Simulation summary

formula & symmetry & system & functional & computed bandgap energy [eV] & experiment \\
\hline
CuAg$_3$Cd$_2$Si$_2$S$_4$Te$_4$ & C2 & - & M08-SO & 2.72 & - \\
Sc$_4$Ir$_3$ & R$\bar{3}$m & - & HSE06 & 0.00 & - \\
Zr3Rh2AuAl3 & P-62m & (10-10) surface, 18.8 Å film & HSE06 & 0.00 & - \\
AlB2-type BaGa$_2$(11$\bar{2}$0) & - & 4.4 Å film & HSE06 & 0.00 & - \\
Nb$_3$O$_2$N & P4/mmm & - & SOGGA & 0.00 & - \\
Sr$_3$Pd$_2$Sn$_3$(0 1 0) & C2/m & 9.3 Å film & PBEsol & 0.00 & - \\
HfTa$_2$WSi$_2$ & Fmm2 & - & AM05 & 0.00 & - \\
Mg$_2$SeI$_2$ & P$\bar{3}$m1 & two-dimensional structure, 2 layers & r²SCAN & 3.16 & - \\
Sc$_3$SiSe & - & thin (100)-oriented layer, about 15 Å thick (on the ordered crystal's own axes), with Fe for the outermost Sc & HISS & 0.00 & - \\
Cs$_2$ScInO$_4$ & P2/m & - & PBEsol & 2.49 & - \\
KTaO3 & R-3 & (11-20) surface, 10.9 Å film & HSE06 & 6.01 & KTaO3 (Pm-3m): band gap 3.6 eV (n-type) \\
Zn$_2$SiGeP$_4$ & I$\bar{4}$ & - & HSE06 & 1.94 & - \\